DFT results

Formula	Symmetry	Case	Functional	Remark	Result
ruthenium	P63/mmc	freestanding (0001) thin film (t = 0.64 nm), 3 atomic layers, with 7.9 N atoms/nm² adsorbed in an ordered layer on the top face	PBEsol on rescaled r2SCAN geometries	-	N(EF) per atom of the conductor 1.18 states/(eV atom)
amorphous mixed oxide of indium, gallium and zinc in the atomic proportions 2:1:1	-	O atom (neighbours In at 2.06 Å (which has 5 O), In at 2.13 Å (4 O), In at 2.25 Å (6 O), In at 2.38 Å (5 O); 2.56 Å from the defect) at interstitial H (charge -1; as H on metal; nearest metals In at 1.9 Å, In at 2.0 Å, Ga at 3.2 Å, Ga at 3.3 Å and In at 3.3 Å)	r²SCAN	not checked against measurements; a learned potential made the glass; usually not the lowest form at this charge; without the cell's charged background, about 0.2 eV higher per unit of positive charge; with the core hole its sign may differ	initial-state O 1s core-level shift (CLS) from the mean O binding energy in the defect-free film 0.04 eV; initial-state O 1s core-level binding energy shift relative to the same atom in the defect-free structure -0.37 eV
sinoite (disilicon dinitride oxide)	-	oxygen-on-nitrogen antisite neighboring a nitrogen-on-oxygen antisite, charge 0, C1 symmetry, local vibrational mode: the highest of 2, an asymmetric Si-N-Si stretch	PBEsol at r2SCAN's lattice	its lab check passed, but had no case like this	vibrational frequency in the harmonic approximation 1321 cm-1
bare Pt(111) slab	-	one impact of a neutral 6.8 eV Xe atom, incident at 45° from the normal, on a line that passes 1.34 Å from Pt at the top and 1.03 Å from Pt at the top, slab at 0 K	r2SCAN molecular dynamics	one trajectory, not a mean	kinetic energy of the remaining atoms at the end of the simulation (412 fs) 1.32 eV; final ΔE_pot (t = 412 fs) 0.93 eV; heat carried away to the surrounding material via damping during the entire 412 fs simulation 1.05 eV
amorphous InGaZnO4 with a low mass density of 5.53 g cm⁻³	-	O atom (bonded to 2 In and 1 Zn; 3.20 Å from the defect) at an O vacancy (charge 0; the missing O was bonded to 4 In; nearest metals In at 2.0 Å, In at 2.1 Å, In at 2.5 Å, In at 2.5 Å and Ga at 3.5 Å)	r²SCAN	not checked against measurements; a learned potential made the glass; with the core hole its sign may differ	initial-state O 1s core-level shift (CLS) from the mean O binding energy in the defect-free film -0.38 eV; initial-state O 1s core-level binding energy shift relative to the same atom in the defect-free structure 0.03 eV
silicon	-	substitutional nitrogen neighboring substitutional gold, charge 0, spin 1, about C3v symmetry, nucleus: Si with 4 Si at 2.34 to 2.36 Å, 3.82 Å from the atom with the most spin, mean of 3 alike	HSE06	the ground state is unsure; the isotropic part lacks core polarization	²⁹Si principal hyperfine coupling constant (smallest in magnitude) 2.68 MHz; intermediate-magnitude principal value of the ²⁹Si hyperfine tensor 3.35 MHz; ²⁹Si HF tensor principal value Aii (largest in magnitude) 4.13 MHz
α-cristobalite SiO2(101) with single silanols (one OH per surface Si) at 4.9 per nm²	-	reaction O-SiMe3* + OH → O-SiMe2(OH)* + Me (ligand's substitution by a radical; following O-H* + SiMe3(NMe2) → O-SiMe3* + HNMe2; the grafted Si is bonded to one O of the surface), 1.63 nm² cell	rev-vdW-DF2//r2SCAN+rVV10	not checked against measurements; a barrierless path may exist; other bonds change too	activation barrier from an intermediate 1.19 eV; transition state energy with respect to the isolated reactants -0.19 eV; Ea,rev (from an intermediate) 1.84 eV
gaseous RhMeF2	-	name: difluoro(methyl)rhodium	ωB97M-V//ωB97X-D3(BJ)	-	Rh 4d contribution to the hole orbital after ionisation without geometry relaxation 67 %; F 2p contribution to the hole orbital after ionisation without geometry relaxation 12 %; C 2p contribution to the hole orbital after ionisation without geometry relaxation 10 %; Rh 5s contribution to the hole orbital after ionisation without geometry relaxation 9 %; r_rms of the orbital vacated on vertical ionisation 1.3 Å
gas-phase dissociative electron attachment e⁻ + ZrF4(PMe3) → ZrF3(PMe3)⁻ + F	-	-	B2GP-PLYP-D3(BJ)//ωB97X-D3(BJ)	not checked against measurements; a ground state's spin is unsure	thermodynamic threshold energy at 0 K 6.40 eV
surface reaction CH3C(C)CH(a) → CH2C(C)CH(a) + H(a) on the N termination of ε-TaN(10-11)	-	-	harmonic transition-state theory on RPBE//rev-vdW-DF2	-	log₁₀ of the forward rate constant kf (s⁻¹) at 200 °C -2.2; log₁₀ of the forward rate constant kf (s⁻¹) at 300 °C 0.3; log₁₀ of the forward rate constant kf (s⁻¹) at 400 °C 2.0; lg(k_rev/s⁻¹) at 300 °C, site-normalised, unit coverages 2.6
vacuum-separated HfO2 (101) slab containing 8 cation planes and constructed from the non-centrosymmetric orthorhombic structure (space group Pca2_1)	-	polar axis c, in-plane lattice relaxed, with areas as cut, with 1 × (OH⁻ added on the positive face and H⁺ added on the negative face) per 36 Å² cell	PBEsol on r2SCAN+rVV10 geometries	not checked against measurements; rough, as the bare film leaves this phase	formation energy per pair of surface charges from the clean film and H2O (negative when energetically favoured) 0.139 eV
gallium nitride	-	interstitial nitrogen neighboring a boron atom occupying a gallium lattice site, charge 0, spin 1/2, about Cs symmetry, nucleus: N with 1 N at 1.35 Å and 3 Ga at 1.94 to 2.01 Å, 1.35 Å from the atom with the most spin	HSE06	-	a_iso(¹⁴N) 6.52 MHz; dipolar hyperfine coupling T of ¹⁴N (A∥ = A_iso + 2T) 12.4 MHz; ¹⁴N nuclear quadrupole coupling constant -2.80 MHz; asymmetry parameter η 0.85; net unpaired spin inside the atomic Voronoi polyhedron 0.225 electrons; net s-electron spin within the atom's projector augmented-wave sphere 0.005 electrons
gas-phase dissociative ionization e⁻ + MoCp(CO) → MoCp + CO⁺ + 2 e⁻	-	-	B2GP-PLYP-D3(BJ)//ωB97X-D3(BJ)	not checked against measurements; a ground state's spin is unsure; spin-contaminated	thermodynamic threshold energy at 0 K 16.54 eV
reaction HCl* → Cl* + H* on Al-terminated θ-CuAl2(001) precovered with 9.6 Cl per nm²	-	1.46 nm² cell	optB88-vdW//rev-vdW-DF2	the same calculation in rev-vdW-DF2 missed its lab check on clean surfaces' barriers; the layer has a lower arrangement that the search missed; the surface itself rearranges; may include a further rebuilding of the surface; any barrier to entering the layer is left out	transition-state energy relative to the gas-phase reactant 0.12 eV
am-In2O3	-	O atom (bonded to 3 In; 3.82 Å from the defect) at an O vacancy (charge 0; the missing O was bonded to 3 In; nearest metals In at 1.7 Å, In at 2.1 Å, In at 2.3 Å, In at 3.3 Å and In at 4.0 Å)	LAK on r2SCAN geometries	such values missed their lab check; a learned potential made the glass; the structure isn't a minimum in HSE06; it may ionize in a larger cell	¹⁷O quadrupolar coupling constant C_Q 3.23 MHz
bare molybdenum(110)	-	1-hexene adsorbed, 1.12 nm² cell	optB88-vdW//r2SCAN+rVV10	not checked against measurements	molecular adsorption energy (negative if bound) -1.94 eV
gas-phase ion-pair formation e⁻ + SiH2(vinyl) → SiH(vinyl)⁺ + H⁻ + e⁻	-	-	PBE0-D3(BJ)//ωB97X-D3(BJ)	not checked against measurements	thermodynamic threshold energy at 0 K 10.39 eV
aqueous cleavage of the Si-N bond of Si(NHSiH3)2(OH)-NHSiH3 (a cluster model of silicon nitride) by NH2OH (by its O)	-	3 further explicit waters, etchant at 1 mol/L, an alternative to the lowest path found, associative path	PBE0-D3(BJ)/SMD//B3LYP-D4	this method missed its lab check; ωB97M-V's Si-N barriers are far below those from measured etch rates	Δ‡G at 25 °C (greatest increase from the reactants or any preceding local minimum) 61.7 kJ mol⁻¹
Si_3≡Si• defect near the interface of SiO2 on Si-strained Si0.75Ge0.25(001)	-	0.8 Å into the Si0.75Ge0.25 from interface 2, total charge 0, reaction: Si-F + H2O → Si-OH + HF	HSE06	one path at one site in one model; may include a change elsewhere in the stack; not checked against measurements	Ea,fwd 0.69 eV; reverse activation energy 0.39 eV; energy of reaction (final minus initial state) 0.30 eV
the reaction Mo(HF)(NH)F5* → Mo(NH)F5* + HF* on Mo/N-terminated β-Mo2N(001)	-	-	RPBE//rev-vdW-DF2	this method puts whole depositions too far uphill; a bond is so stretched that an adsorbate may be little more than its pieces	reaction energy with each species adsorbed separately -0.12 eV
β-Si3N4(0001) with 6.0 × 10¹⁴ NH2/cm² and 6.0 × 10¹⁴ NH/cm²	-	etch step (*N)2SiF2 + H2S(g) → (*N)SiF2(SH) + *NH (H2S breaking the Si-N back bond; once the site has reacted with 1 HF; the site also has a dative bond to *NH2), 1.50 nm² cell	r2SCAN+rVV10	-	zero-point energy correction to the barrier relative to the adsorbed reactant -0.04 eV; ΔZPE (separated reactants → TS) 0.01 eV; ΔE_ZPE of adsorption into the pre-reaction state 0.05 eV; ZPE(product) − ZPE(separated reactants) 0.14 eV
the gas-phase reaction PH2 → PH + H	-	-	PBE0-D3(BJ)	-	initial-state P-H bond length for the ligand that is lost 1.423 Å; total bond order to the leaving ligand (Wiberg-Mayer analysis) 1.00; relaxed force constant of the bond that breaks 329 N/m; net Bader charge on the leaving group in the reactant -0.51 e; vertical electronic dissociation energy (unrelaxed fragments) 331 kJ mol⁻¹
single Ti atom adsorbed on a suspended h-BN monolayer	-	-	r2SCAN+rVV10 with spin–orbit coupling	the electrons may not be bound; the conduction band edge is a weakly bound state; such values missed their lab check	E_CBM - E(0/-1) -0.15 eV
the gas-phase dissociation Ni(NH2) → Ni + NH2	-	-	ωB97M-V//ωB97X-D3(BJ)	not checked against measurements; the double hybrid and the other functionals disagree	ΔE_diss(0 K) 2.84 eV